Task: estimate the r2SCAN result for an O atom (bonded to 3 In; 2.69 Å from the defect) at an O vacancy holding one H (charge +1; as H on metal; the missing O was bonded to 4 In; nearest metals In at 2.2 Å, In at 2.3 Å, In at 2.3 Å, In at 2.6 Å and In at 3.9 Å) in amorphous In$_2$O$_3$ (remark: not checked against measurements; a learned potential made the glass; without the cell's charged background, about 0.2 eV higher per unit of positive charge; with the core hole its sign may differ).
Answer: O 1s binding energy shift in the initial-state approximation, relative to the O mean in the pristine film 0.00 eV and defect-induced initial-state shift in the O 1s binding energy of the same atom 0.35 eV

Q: What does DD-r2SCAN give for a vacancy–cadmium defect pair (V$_\text{Ga}$–Cd$_\text{Ga}$) in alpha-GaN (net spin moment: 0 μB for charge 0, 1 μB for charge -1, metastable defect configuration for charge -1) (remark: the same atoms are lower as another defect; a lower electronic state was found; such barriers missed their lab check, and real ones can be far lower)?
A: The height of the crossing point above the initial-state minimum in the configuration coordinate diagram, electron capture at q = 0 is 0.14 eV, the electron capture barrier from Marcus theory (initial charge state 0) is 0.11 eV and the Marcus activation energy for hole capture by the defect in charge state -1 is 0.24 eV.

Task: estimate the rev-vdW-DF2 result for the band of the bend of OH bonded to Si (mixed with the Si-O stretch of OH bonded to Si; motion of the slab's own bonds; 5 modes per cell) at the reacting site after the step O-SiMe3* + Al2Me6 → O-Al2Me5* + SiMe4 (earlier: SiMe3(NMe2) binds at O-H and loses NMe2 as HNMe2) on α-cristobalite SiO$_2$(101) surface with 4.9 single silanol groups per nm² (lateral cell size 1.6 nm²) (remark: not checked against measurements; the product may have lower forms).
Answer: IR intensity per cell with the field normal to the surface 320 km/mol

Q: What does DD-PBE0 on r2SCAN geometries give for an extra Co atom in amorphous Y2O3 (charge +3, Fermi level at mid-gap, mean over cells' lowest sites) (remark: not checked against measurements; a learned potential made the glass; the glass settled further in some cells)?
A: The E$_{sol}$ (ref. free Co atom) is -2.51 eV.

Q: What does HSE06+rVV10 on r2SCAN+rVV10 geometries give for Pb adatom on a free-standing 1H-WSe$_2$ monolayer with a nearest-neighbour Se divacancy in the top layer (remark: the same calculation in r2SCAN+rVV10 missed its lab check)?
A: The E$_{ads}$ at the most favorable site, referenced to the isolated atom, positive for binding is 3.41 eV, the relative energy of the permeation transition state (reference: isolated atom) is 2.66 eV, the energy change from an adatom on the pristine sheet to the most stable site is -2.46 eV and the energy change from an adatom on the pristine sheet to the transition state for crossing the sheet is 3.61 eV.

Task: estimate the TASK on r2SCAN geometries result for ZnO (P63mc) with I on 1.39% of the O sites (5.9×10²⁰ cm⁻³) (periodic array of neutral dopants, at the undoped r2SCAN lattice, no spin-orbit coupling) (remark: not checked against measurements).
Answer: v$_{doped}$/v$_{undoped}$ (band velocity at the Fermi surface, supercell folding corrected) 1, band-unfolding weight on the Fermi surface 97 %, contribution of iodine orbitals to the band on the Fermi surface (FS) 0.8 % and site-projected band weight at the Fermi surface (replaced atom, before doping) 0.7 %

Task: estimate the r2SCAN result for polar orthorhombic (Pca21) HfO$_2$ with Lu on 6.25% of the cation sites and compensating vacancies on 1.56% of the O sites (polar-phase (111) in-plane lattice, ε$_∥$ = +2%, this phase in its lowest-energy epitaxial orientation, single quasirandom Hf$_{30}$Lu$_2$O$_{63}$ supercell) (remark: not checked against measurements).
Answer: smallest pseudocubic lattice constant 5.083 Å, intermediate pseudocubic lattice constant 5.117 Å and longest pseudocubic lattice parameter 5.299 Å

Task: estimate the r2SCAN result for a carbon–carbon defect pair (C$_\text{i}$–C$_\text{Si}$) in 4H-SiC (energetically preferred configuration in each charge state) (remark: not checked against measurements).
Answer: V$_{rel}$ (q = +1, E$_F$ = VBM) 0.9 Å^3, relaxation volume at charge +1, Fermi level at the bottom of the conduction band 1.2 Å^3, change in formation energy per unit tensile biaxial strain in the (001) plane for charge state +1 with the Fermi level at the valence band maximum -45 meV/%, lowest slope of formation energy vs. tensile strain among defect orientations, uniaxial stress along [100], charge +1, Fermi level at the valence band maximum -87 meV/% and upper limit over orientations of the formation energy vs. tensile strain slope, uniaxial stress along [100], charge +1, Fermi energy at the valence band edge 121 meV/%

Q: What does transition-state theory on PBEsol with r2SCAN+rVV10's prefactor give for an adsorbed Pb monomer on ML 1T-HfS$_2$ (remark: the same calculation in r2SCAN+rVV10 missed its lab check on barriers)?
A: The per-path rate constant for hopping in the lowest-barrier direction at 25 °C is 400000 s⁻¹, the per-path rate constant for hopping in the lowest-barrier direction at 100 °C is 9.5e+06 s⁻¹, the per-path rate constant for hopping in the lowest-barrier direction at 250 °C is 3.5e+08 s⁻¹ and the per-path rate constant for hopping in the lowest-barrier direction at 400 °C is 2.6e+09 s⁻¹.

Task: estimate the HSE06//r2SCAN+rVV10 result for the reaction O(surface) + 2 HBr(g) → 2 Br(surface) + H2O(g) on initially bare rutile GeO2(110), after replacing 3.7 O per nm² by 2 Br each (1.07 nm² cell) (remark: not checked against measurements; a rebuilt layer, which a real surface needn't reach; sensitive to the slab's thickness; this coverage is unstable against its neighbours, or a lower structure was missed).
Answer: mean ΔE$_{rxn}$ from zero up to this coverage -0.40 eV and average ΔE of reaction over the coverage range from 2.8 per nm² to the present coverage 0.43 eV

Task: estimate the r2SCAN ΔSCF on r2SCAN+rVV10 geometries result for a C atom (bonded to H and 2 C; one of 2 alike) of intact adsorbed MgCp2 on bare (110) face of GaAs (coverage 0.74 × 10¹⁴ cm⁻²) (remark: its lab check passed, but had no case like this; partly dissociated, with a bond stretched by over 18%).
Answer: C 1s BE (vs. E$_{vac}$ of the adsorbate-free surface, one-point calibration to experiment) 288.80 eV

Task: estimate the HSE06 result for a magnesium–magnesium defect pair (Mg$_\text{Al}$–Mg$_\text{Al}$) in corundum (Al$_2$O$_3$) (energetically preferred configuration in each charge state) (remark: the spin is unsure; the supercell may bias an open shell's anisotropy; not checked against measurements).
Answer: change in formation energy per unit tensile biaxial strain in the (001) plane for charge state +1 with the Fermi level at the valence band maximum -213 meV/%, lowest slope of formation energy vs. tensile strain among defect orientations, uniaxial stress along [100], charge +1, Fermi level at the valence band maximum -110 meV/% and upper limit over orientations of the formation energy vs. tensile strain slope, uniaxial stress along [100], charge +1, Fermi energy at the valence band edge -56 meV/%